Simulation summary

Q: What does DFT (LDA) give for the tetragonal triuranium silicide(101) surface (9.7 Å thin film)?
A: The density of states N(E) averaged over approximately E_F ± 0.2 eV is 2.804 states/eV per atom.

Q: What does hybrid DFT (HSE06) give for the V₄InC₂As(11-20) surface (space group P-6m2, hexagonal) (4.5 Å thin film)?
A: The density of states N(E) averaged over approximately E_F ± 0.2 eV is 0.295 states/eV per atom.

Task: estimate the DFT (PBEsol) result for the (110) surface of Ru3CoNiAl5 (space group P4mm) (4.2 Å film).
Answer: density of states N(E) averaged over approximately E_F ± 0.2 eV 1.102 states/eV per atom, spin polarization near E_F -22.06 % and maximum local spin moment 1.130 μB

Task: estimate the DFT (PBEsol) result for Ni₂Ga₂Al (space group P-3m1, trigonal).
Answer: density of states N(E) averaged over approximately E_F ± 0.2 eV 0.267 states/eV per atom

Task: estimate the DFT (r2SCAN) result for the (110) surface of Zr2Al3 (space group P4/m) (14.0 Å film).
Answer: density of states N(E) averaged over approximately E_F ± 0.2 eV 0.624 states/eV per atom

Task: estimate the mBEEF result for a (100)-oriented film of HfGe₂BiO₈ (with a thickness of about 10 Å).
Answer: density of states N(E) averaged over approximately E_F ± 0.2 eV 0.199 states/eV per atom

Q: What does DFT (r2SCAN) give for the Ni₈SnAs₂(001) surface (space group P-1, triclinic) (6.0 Å thin film)?
A: The density of states N(E) averaged over approximately E_F ± 0.2 eV is 0.978 states/eV per atom.

Q: What does r2SCAN+SOC give for Ga₃NAsSb (space group Cm, monoclinic)?
A: The density of states N(E) averaged over approximately E_F ± 0.2 eV is 0.089 states/eV per atom.

Task: estimate the rMS-RPBEl result for the Ag₅Se(10-10) surface (space group P-62m, hexagonal) (8.7 Å thin film) (remark: doubtful).
Answer: density of states N(E) averaged over approximately E_F ± 0.2 eV 0.228 states/eV per atom

Task: estimate the BEEF-vdW result for the RuCo₃Cu(11-20) surface (space group R3m, rhombohedral) (7.6 Å thin film).
Answer: density of states N(E) averaged over approximately E_F ± 0.2 eV 1.085 states/eV per atom, spin polarization near E_F -36.81 % and maximum local spin moment 1.827 μB

Q: What does hybrid DFT (HSE06) give for the Y₆SiTe₃S₂(100) surface (space group C2/m, monoclinic) (10.0 Å thin film)?
A: The density of states N(E) averaged over approximately E_F ± 0.2 eV is 0.465 states/eV per atom.

Task: estimate the DFT (r2SCAN) result for the (100) surface of Rb3O4F (space group I4/mmm) (4.0 Å film).
Answer: density of states N(E) averaged over approximately E_F ± 0.2 eV 1.525 states/eV per atom

Q: What does DFT (PBEsol) give for HfZrCSb (space group P-3m1, trigonal)?
A: The density of states N(E) averaged over approximately E_F ± 0.2 eV is 0.473 states/eV per atom, the G_H is 66.07 GPa, the Hill-averaged Young's modulus is 172.8 GPa, the elastic stiffness constant C11 is 198.7 GPa, the elastic stiffness constant C12 is 122.0 GPa and the elastic stiffness constant C13 is 114.0 GPa.

Task: estimate the DFT (PBEsol) result for the (010) surface of CoPt2Cu4 (space group Immm) (7.2 Å film).
Answer: density of states N(E) averaged over approximately E_F ± 0.2 eV 0.893 states/eV per atom, spin polarization near E_F -57.09 % and maximum local spin moment 1.966 μB

Task: estimate the WC result for CrP (space group I41md).
Answer: density of states N(E) averaged over approximately E_F ± 0.2 eV 0.967 states/eV per atom and average electron speed at the Fermi level 2.281 10⁵ m/s

Q: What does DFT (r2SCAN) give for the Mg₃Y₂Au₄(11-20) surface (space group P-3m1, trigonal) (9.5 Å thin film) (remark: doubtful)?
A: The density of states N(E) averaged over approximately E_F ± 0.2 eV is 0.561 states/eV per atom.

Q: What does DFT (r2SCAN) give for a (100)-oriented film of TiNb₂Ga₂ (film thickness ~14 Å, plane indexed on the ordered lattice, Ge replacing the outermost Ga atoms)?
A: The density of states N(E) averaged over approximately E_F ± 0.2 eV is 0.639 states/eV per atom, the spin polarization near E_F is -1.66 % and the maximum local spin moment is 0.655 μB.

Task: estimate the DFT (r2SCAN) result for a (101) film of CaCu4Zn2 (about 8 Å thick (on the ordered crystal's own axes), with Ag for the outermost Cu).
Answer: density of states N(E) averaged over approximately E_F ± 0.2 eV 0.446 states/eV per atom

Task: estimate the DFT (r2SCAN) result for LaIrNi₂ (space group R3m, rhombohedral).
Answer: density of states N(E) averaged over approximately E_F ± 0.2 eV 0.618 states/eV per atom and average electron speed at the Fermi level 3.327 10⁵ m/s

Q: What does PBEsol+D3(BJ) give for the cubic Rb₃Bi(110) surface (15.8 Å thin film)?
A: The density of states N(E) averaged over approximately E_F ± 0.2 eV is 0.796 states/eV per atom.

Task: estimate the DFT (r2SCAN) result for BaScZn₂ (space group P4/mmm, tetragonal).
Answer: density of states N(E) averaged over approximately E_F ± 0.2 eV 0.621 states/eV per atom and average electron speed at the Fermi level 4.951 10⁵ m/s

Task: estimate the SCAN+rVV10 result for the Hf₂VC₃(001) surface (space group I4/mmm, tetragonal) (13.3 Å thin film).
Answer: density of states N(E) averaged over approximately E_F ± 0.2 eV 0.286 states/eV per atom

Task: estimate the HISS result for La₂Mn₂CGe₂ (space group C2/m, monoclinic).
Answer: density of states N(E) averaged over approximately E_F ± 0.2 eV 0.316 states/eV per atom

Task: estimate the MS1 result for Hf₂AgZn₂ (space group P4/mbm, tetragonal).
Answer: density of states N(E) averaged over approximately E_F ± 0.2 eV 0.602 states/eV per atom

Task: estimate the hybrid DFT (HSE06) result for the Zr₂Co₂Al(010) surface (space group Immm, orthorhombic) (10.4 Å thin film).
Answer: density of states N(E) averaged over approximately E_F ± 0.2 eV 0.460 states/eV per atom

Q: What does HISS give for the NbSiSb(101) surface (space group P4/nmm, tetragonal) (9.9 Å thin film)?
A: The density of states N(E) averaged over approximately E_F ± 0.2 eV is 0.443 states/eV per atom.

Q: What does DFT (LDA) give for the (100) surface of BaMg2AgSi (space group I4mm) (4.5 Å film)?
A: The density of states N(E) averaged over approximately E_F ± 0.2 eV is 0.507 states/eV per atom.

Task: estimate the r2SCAN+SOC result for the V₈Mo(100) surface (space group I4/mmm, tetragonal) (17.9 Å thin film).
Answer: density of states N(E) averaged over approximately E_F ± 0.2 eV 1.238 states/eV per atom

Task: estimate the r2SCAN+SOC result for Hf₄AuGaN₂ (space group P-6m2, hexagonal).
Answer: density of states N(E) averaged over approximately E_F ± 0.2 eV 0.317 states/eV per atom

Task: estimate the hybrid DFT (HSE06) result for the ordered Ta₀.₅Nb₀.₅Mo(110) surface (space group P4/mmm, tetragonal) (6.8 Å thin film).
Answer: density of states N(E) averaged over approximately E_F ± 0.2 eV 0.880 states/eV per atom

Q: What does HSE03 give for the Hf₂S₃(010) surface (space group C2/m, monoclinic) (21.2 Å thin film)?
A: The density of states N(E) averaged over approximately E_F ± 0.2 eV is 0.286 states/eV per atom.

Q: What does optB86b-vdW give for ordered AgTe₀.₅S₀.₅ (space group Cmc2₁, orthorhombic)?
A: The density of states N(E) averaged over approximately E_F ± 0.2 eV is 0.147 states/eV per atom.